Computed values

Crystal	Symmetry	Case	Theory	Remark	γ_surf [J/m²]
TiV5 intermetallic	Cmmm, no. 65	(100) slab, thickness t = 6.5 Å	HSE03	doubtful: it includes the strain energy of another functional's geometry	2.48
Sc2Ni2In	P4/mbm	(100) surface, 3.5 Å film	PET-MAD-S 1.6 (machine-learned potential)	-	1.61
Ti4TaAl5 intermetallic	P4/mmm, no. 123	(110) slab, thickness t = 4.0 Å	DFT-PBEsol	-	1.92
SrMg2Rh intermetallic	R3m, no. 160	(11-20) slab, thickness t = 4.6 Å	DFT (r2SCAN)	-	0.61
HfVGa intermetallic	P4/nmm, no. 129	(100) slab, thickness t = 7.4 Å	hybrid DFT (HSE06)	doubtful: it includes the strain energy of another functional's geometry	2.36
MoNi2Zn intermetallic	P4/mmm, no. 123	(110) slab, thickness t = 7.4 Å	r²SCAN+rVV10	-	2.69
iridium phosphide IrP2	P2_1/c, no. 14	(010) slab, thickness t = 5.8 Å	DFT-PBEsol	-	1.84
FeAuZn intermetallic	P4/nmm, no. 129	(110) slab, thickness t = 8.3 Å	SevenNet-l3i5 (machine-learned potential)	-	1.03